Calculated properties

1. silyl-transfer reaction SnCl2 + Si2H6 → Sn(SiH3)Cl + SiH3Cl in the gas phase: transition-state theory with Eckart tunneling on PW6B95-D3(BJ)//ωB97X-D3(BJ) (remark: not checked against measurements) log10(k∞/cm³ molecule⁻¹ s⁻¹) at 100 °C -29.3, log10(k∞/cm³ molecule⁻¹ s⁻¹) at 200 °C -26.2, log10(k∞/cm³ molecule⁻¹ s⁻¹) at 300 °C -24.1, log10(k∞/cm³ molecule⁻¹ s⁻¹) at 400 °C -22.6
2. the gas-phase reaction Al(CH3CH(CH3)O)(CH3)2 + SiH(OSiH3)3 → AlH(CH3CH(CH3)O)(CH3) + Si(CH3)(OSiH3)3, second reactant: a molecular model of a hydride; surface modeled: silica: transition-state theory with Eckart tunneling on ωB97M-V//ωB97X-D3(BJ) (remark: not checked against measurements) log10(k∞/cm³ molecule⁻¹ s⁻¹) at 100 °C -30.7, log10(k∞/cm³ molecule⁻¹ s⁻¹) at 200 °C -27.9, log10(k∞/cm³ molecule⁻¹ s⁻¹) at 300 °C -26.0, log10(k∞/cm³ molecule⁻¹ s⁻¹) at 400 °C -24.7
3. the gas-phase silylation WBr5 + SiH4 → W(SiH3)Br4 + HBr: transition-state theory with Eckart tunneling on PBE0-D3(BJ)//ωB97X-D3(BJ) (remark: not checked against measurements; a structure keeps a stray imaginary mode; strong spin-orbit coupling is left out) log10(k∞/cm³ molecule⁻¹ s⁻¹) at 100 °C -24.7, log10(k∞/cm³ molecule⁻¹ s⁻¹) at 200 °C -22.2, log10(k∞/cm³ molecule⁻¹ s⁻¹) at 300 °C -20.5, log10(k∞/cm³ molecule⁻¹ s⁻¹) at 400 °C -19.3
4. gas-phase reaction HfCpCl3 + Si(OH)(NH2)3 → Hf(OSi(NH2)3)CpCl2 + HCl, second reactant: a molecular model of a silanol on nitride; surface modeled: silicon nitride: transition-state theory with Eckart tunneling on r²SCAN-D4//ωB97X-D3(BJ) (remark: not checked against measurements; another of the model's groups binds in the highest saddle, which may lie too low; overstated, as the saddle lies below the reactants) log10(k∞/cm³ molecule⁻¹ s⁻¹) at 100 °C -13.5, log10(k∞/cm³ molecule⁻¹ s⁻¹) at 200 °C -14.4, log10(k∞/cm³ molecule⁻¹ s⁻¹) at 300 °C -15.0, log10(k∞/cm³ molecule⁻¹ s⁻¹) at 400 °C -15.4
5. gas-phase ligand exchange Rh(C2H4)2(acac) + AlH3 → RhH(C2H4)2 + AlH2(acac), acac: acetylacetonate: transition-state theory with Eckart tunneling on ωB97M-V//ωB97X-D3(BJ) (remark: not checked against measurements; in ωB97M-V at 300 °C it's limited by collisions, so only an upper bound; overstated, as the saddle lies below the reactants) log10(k∞/cm³ molecule⁻¹ s⁻¹) at 100 °C -9.4, log10(k∞/cm³ molecule⁻¹ s⁻¹) at 200 °C -9.3, log10(k∞/cm³ molecule⁻¹ s⁻¹) at 300 °C -9.3, log10(k∞/cm³ molecule⁻¹ s⁻¹) at 400 °C -9.2
6. gas-phase abstraction Si(CH3)3(N(CH3)2) + CH3 → Si(CH2)(CH3)2(N(CH3)2) + CH4: transition-state theory with Eckart tunneling on ωB97M-V//ωB97X-D3(BJ) log10(k∞/cm³ molecule⁻¹ s⁻¹) at 100 °C -19.3, log10(k∞/cm³ molecule⁻¹ s⁻¹) at 200 °C -18.2, log10(k∞/cm³ molecule⁻¹ s⁻¹) at 300 °C -17.4, log10(k∞/cm³ molecule⁻¹ s⁻¹) at 400 °C -16.7
7. ligand redistribution MoO2Br2(g) + SiH2I2(g) → MoO2BrI(g) + SiH2BrI(g): transition-state theory with Eckart tunneling on CCSD(T)//ωB97X-D3(BJ) (remark: not checked against measurements; its basis overbinds saddles with such heavy atoms, so the barrier is probably too low) log10(k∞/cm³ molecule⁻¹ s⁻¹) at 100 °C -28.2, log10(k∞/cm³ molecule⁻¹ s⁻¹) at 200 °C -25.5, log10(k∞/cm³ molecule⁻¹ s⁻¹) at 300 °C -23.8, log10(k∞/cm³ molecule⁻¹ s⁻¹) at 400 °C -22.5
8. gas-phase insertion reaction of SiH2 with MoOCl3 giving MoO(SiH2Cl)Cl2: transition-state theory with Eckart tunneling on PW6B95-D3(BJ)//ωB97X-D3(BJ) (remark: the same calculation in ωB97M-V missed its lab check on rates; in ωB97M-V at 300 °C it's limited by collisions, so only an upper bound; overstated, as the saddle lies below the reactants; may be far slower at low pressure) log10(k∞/cm³ molecule⁻¹ s⁻¹) at 100 °C -9.4, log10(k∞/cm³ molecule⁻¹ s⁻¹) at 200 °C -9.3, log10(k∞/cm³ molecule⁻¹ s⁻¹) at 300 °C -9.3, log10(k∞/cm³ molecule⁻¹ s⁻¹) at 400 °C -9.2
9. gas-phase abstraction Pt(acac)2 + OH → Pt(CH3C(O)CHC(CH2)O)(acac) + H2O, acac: acetylacetonate: transition-state theory with Eckart tunneling on PBE0-D3(BJ)//ωB97X-D3(BJ) (remark: not checked against measurements) log10(k∞/cm³ molecule⁻¹ s⁻¹) at 100 °C -10.4, log10(k∞/cm³ molecule⁻¹ s⁻¹) at 200 °C -10.8, log10(k∞/cm³ molecule⁻¹ s⁻¹) at 300 °C -11.0, log10(k∞/cm³ molecule⁻¹ s⁻¹) at 400 °C -11.2
10. silyl-transfer reaction TiF4 + SiH4 → Ti(SiH3)F3 + HF in the gas phase: transition-state theory with Eckart tunneling on PBE0-D3(BJ)//ωB97X-D3(BJ) (remark: not checked against measurements) log10(k∞/cm³ molecule⁻¹ s⁻¹) at 100 °C -39.4, log10(k∞/cm³ molecule⁻¹ s⁻¹) at 200 °C -33.6, log10(k∞/cm³ molecule⁻¹ s⁻¹) at 300 °C -29.8, log10(k∞/cm³ molecule⁻¹ s⁻¹) at 400 °C -27.1